Ba2BiI in R-3m, calcium atom occupying a barium lattice site, on 1 of 14 sublattice sites; PET-OMAD-S+D3(BJ) (machine-learned potential); substitution energy: 0.35 eV
NiCu3(11-20) surface in P-6m2, 3.7 Å thick; PBEsol+SOC; E_surf: 2.08 J/m2
AuSn2Sb in R-3m, neutral antimony-on-gold antisite, 28 atoms/cell; DFT-PBEsol; density of states within about 0.4 eV of the Fermi energy: 0.451 states/eV per atom
PtCo3Al4 in P4/mmm; DFT-r2SCAN; density of states within about 0.4 eV of the Fermi energy: 0.363 states/eV per atom
NaScS2 in R-3m, arsenic atom occupying a sulfur lattice site, on 1 of 14 sublattice sites; PBEsol+SOC (remark: doubtful: the moment doesn't fit the electron count, so bands are partly filled on this k-mesh); net magnetic moment of the simulation cell (spin only): 0.674 μB; max. atomic spin moment ms: 0.169 μB; maximum absolute site-resolved orbital moment m_orb: 0.058 μB
Zr2PtPdGa2 in P-6m2, (11-20) surface, 6.7 Å film; optPBE-vdW; density of states within about 0.2 eV of the Fermi energy: 0.873 states/eV per atom
Cu2TeBr6 in R-3, freestanding sheet, 2-layer stack; r²SCAN+D3(BJ); calculated band gap: 1.44 eV
Mg2Cd2Se3Te in R3m, neutral tellurium-on-cadmium antisite (next to 1 Se and 3 Te), 32-atom cell, chemical potentials of the pure elements; r²SCAN+D3(BJ)-ATM (remark: doubtful: it includes the strain energy of another functional's geometry); energy of formation: 2.55 eV